[r²SCAN] tetragonal AlTlPo2 in No. 140, (100) facet, thickness t = 8.6 Å: electron affinity χ = 4.51 eV
[r2SCAN+SOC] monoclinic indium gallium aluminum sulfide (InGa2AlS6) in No. 15, (001) facet, thickness t = 12.4 Å: electron affinity χ = 4.68 eV
[revTPSS] pyrite-type MgTe2 in Pa-3, (110) surface, 12.4 Å film: electron affinity χ = 3.78 eV
[r²SCAN] orthorhombic Zn2Hg3SeTe4 in No. 44, (010) facet, thickness t = 6.6 Å: electron affinity χ = 3.98 eV
[LDA] Pb4SnS5 in I4/m, (100) surface, 4.6 Å film: electron affinity χ = 4.33 eV
[PBEsol] monoclinic sodium thallium bromide (Na3Tl2Br5) in No. 12, (100) facet, thickness t = 18.9 Å: electron affinity χ = 2.93 eV
[vdW-DF3-opt2] monoclinic SnNaF2Cl in No. 11, (001) facet, thickness t = 7.7 Å: electron affinity χ = 2.66 eV
[HISS] monoclinic barium titanium sulfide (BaTiS4) in No. 15, (001) facet, thickness t = 5.6 Å: electron affinity χ = 3.03 eV